We ran r2SCAN on Al8C4SO3 (R3m) (remark: doubtful: it includes the strain energy of another functional's geometry) and found that its mixing enthalpy with respect to R3m Al2CO and R3m Al2CS is 49.57 meV atom⁻¹.